Formula  Case  Theory  Remark  Result
gaseous Pt(CH3C(O)O)Cl(CO)2  -  ωB97X-D3(BJ)  a species has a lower, rearranged form  permanent electric dipole moment (μ) 3.79 D
gaseous MgCp(SiMe3)  name: (cyclopentadienyl)(trimethylsilyl)magnesium  ωB97M-V without VV10//ωB97X-D3(BJ)  -  magnitude of the dipole moment 0.76 D
gaseous Sm(hfac)3(C3H4N2)2 (C3H4N2 has SMILES c1cn[nH]c1)  of the crystal in space group P21/c, Z = 4 (primitive cell)  rev-vdW-DF2  -  net dipole moment 3.57 D; average length of the Sm–O bonds 2.397 Å; average length of the Sm–N bonds 2.541 Å
gaseous Rh(hfac)(NH2)2(CO)2  hfac: hexafluoroacetylacetonate  ωB97X-D3(BJ)  a species has a lower, rearranged form  permanent electric dipole moment (μ) 2.60 D
gaseous RhH(CH2CHCH2)Br(CO)  -  ωB97X-D3(BJ)  -  permanent electric dipole moment (μ) 5.61 D
gaseous Sc(N(CH3)2)2(C2H5)  -  ωB97X-D3(BJ)  -  permanent electric dipole moment (μ) 0.52 D
gaseous Ce(C13H32N3Si2)2(C6H16NSi) (C13H32N3Si2 has SMILES CC(C)N=C([N-]C(C)C)N([Si](C)(C)C)[Si](C)(C)C, C6H16NSi has SMILES CC(C)[N-][Si](C)(C)C)  of the crystal in space group P21/c, Z = 4 (primitive cell)  rev-vdW-DF2  -  net dipole moment 2.25 D; average length of the Ce–N bonds 2.494 Å
gaseous Ti(HCOO)(CH3)Cp2  -  ωB97X-D3(BJ)  -  permanent electric dipole moment (μ) 3.33 D